First-principles data

| Compound | Symmetry | System | Method | Remark | Result |
|---|---|---|---|---|---|
| amorphous SiO2 with 4.1 OH per nm² | - | reaction O-H* + O-SiH2(NHtBu)* → (O)2SiH2* + tBuNH2 (later ligand exchange; following O-H* + SiH2(NHtBu)2 → O-SiH2(NHtBu)* + tBuNH2; the grafted Si is bonded to one O of the surface), 1.45 nm² cell | r²SCAN+rVV10 | one patch of a glass that a learned potential made | zero-point correction to the activation barrier, from the start of the path 0.01 eV |
| hydroxylated (0001) surface of hexagonal La₂O₃ with 10.0 OH groups per nm² | - | reaction O-H* + AlMe2(OiPr) → O-AlMe(OiPr)* + CH4 (first ligand exchange), surface supercell of 1.20 nm² | HSE06-D3(BJ)//r²SCAN+rVV10 | r2SCAN+rVV10 missed its lab check on barriers; a higher saddle may lie on the way | activation energy from the adsorbed state 0.89 eV; ΔE_TS with reactants at infinite separation as reference -2.24 eV; reverse reaction barrier relative to the adsorbed product state 1.74 eV |
| bixbyite In2O3 | Ia-3 | N on O's site next to interstitial F, charge -1, spin 1/2, about C1 symmetry, nucleus: In with 5 O at 2.11 to 2.24 Å and 1 N at 2.19 Å, 2.19 Å from the atom with the most spin | r²SCAN on HSE06 geometries | a lower, rearranged state exists | ¹¹⁵In nuclear quadrupole coupling constant 198 MHz; integrated spin magnetization in the atom's Voronoi volume -0.004 electrons |
| gaseous GeCl3(OSiH3)⁻ | - | doublet, anion of: trichloro(siloxy)germane | ωB97X-D3(BJ) | - | Hirshfeld charge on Ge 0.31 e; lowest Hirshfeld partial charge on any Cl atom -0.34 e; most positive chlorine Hirshfeld atomic charge -0.26 e; Hirshfeld charge on the siloxo ligand -0.39 e; Ge Hirshfeld spin population 0.44; minimum Hirshfeld spin population on any Cl atom 0.09 |